Computed values

BaCuPb$_{2}$ (space group #63) by DFT (LDA) => density of electronic states g(E) within roughly 0.2 eV on either side of the Fermi level 0.488 states/eV per atom
BiSnTe$_{3}$ (space group #11) by DFT-r2SCAN => cell volume per atom 35.6 A^3/atom
Co$_{3}$Ni$_{2}$Pt (space group #10) by PET-OMat-S (machine-learned potential) (remark: without LO-TO splitting) => maximum zone-center phonon frequency (no LO-TO splitting) 270 cm-1
Al$_{4}$AsGa$_{2}$Sb$_{5}$ (space group #25) by optB88-vdW => orientationally averaged effective hole mass (harmonic average) 0.134 m_0
As$_{2}$B$_{5}$PSb$_{2}$ (space group #44) by PET-OMAD-S (machine-learned potential) => bulk modulus K 124 GPa
KLiNaNiO$_{2}$ (space group #119) by DFT-r2SCAN => density of electronic states g(E) within roughly 0.2 eV on either side of the Fermi level 0.790 states/eV per atom, degree of spin polarisation around E$_{F}$ -100 %, largest on-site spin moment 0.774 μB
N$_{6}$S$_{2}$TeTi$_{6}$ (space group #162) by DFT-r2SCAN => density of electronic states g(E) within roughly 0.4 eV on either side of the Fermi level 0.137 states/eV per atom, Voigt–Reuss–Hill shear modulus 71.41 GPa, Young's modulus (Voigt–Reuss–Hill average) 186.9 GPa, elastic stiffness coefficient c$_{11}$ 264.6 GPa, elastic stiffness coefficient c$_{12}$ 143.2 GPa, elastic stiffness coefficient c$_{13}$ 100.6 GPa
AlCr$_{4}$N$_{3}$ (space group #194) by DFT-PBEsol => density of electronic states g(E) within roughly 0.4 eV on either side of the Fermi level 0.931 states/eV per atom, degree of spin polarisation around E$_{F}$ 36.22 %, largest on-site spin moment 2.125 μB
Zn3S2Te (space group P63mc) by DFT-r2SCAN => orientationally averaged effective hole mass (harmonic average) 0.336 m_0
BiPd$_{8}$Si$_{2}$ (space group #12) by r2SCAN+SOC (remark: doubtful: it includes the strain energy of another functional's geometry) => formation energy -0.49 eV/atom
C$_{2}$H$_{8}$Cl$_{2}$N$_{4}$Se$_{2}$Zn (space group #2) by rVV10 => lowest optical phonon frequency at Γ (imaginary shown as negative) 35.94 cm-1
BiCa$_{4}$N$_{2}$SbZn$_{2}$ (space group #123), strained +4.5% in shear between [001] and [110] by DFT-PBEsol => computed band gap E$_{g}$ 0.00 eV